DFT results

Compound	System	Functional	Remark	Energy (enthalpy) relative to AcBbA BcCaB stacking [meV per unit cell]	Interlayer spacing d (between the facing atomic planes) [angstrom]
bilayer of α-In2Se3 (fourfold side down) on α-In2Se3 (fourfold side up) midway between AcBbA BcCaB and AcBbA CaAbC stacking	under a vertical pressure of 4 GPa, sites lettered from the bottom, anions in capitals	LDA	not checked against measurements; a layer's own planes slip at some shifts, so it may keep its form only by symmetry	69.28	2.621